Simulation summary

r²SCAN predicts that Ta substituting for W in B2 WMo (Pm-3m) (1 in 16) has a substitution energy of -0.70 eV.
HSE06+D3(BJ) predicts that an As substitutional on S (As_S) (site 3 of 3) in TaMo3S6Se2 (P-6m2) (substituted fraction x = 1/18) (remark: doubtful: it includes the strain energy of another functional's geometry) has a substitution energy of 2.09 eV.
MACE-MPA-0 (machine-learned potential) predicts that a Pb substitutional on Si (Pb_Si) in ThSi2-type YSi2 (substituted fraction x = 1/20) has a substitution energy of 1.97 eV.
r²SCAN+D3(BJ)-ATM gives a La substitutional on Y (La_Y) in Mg3Y3PdGa2 (P31m) (substituted fraction x = 1/9) a substitution energy of 0.33 eV.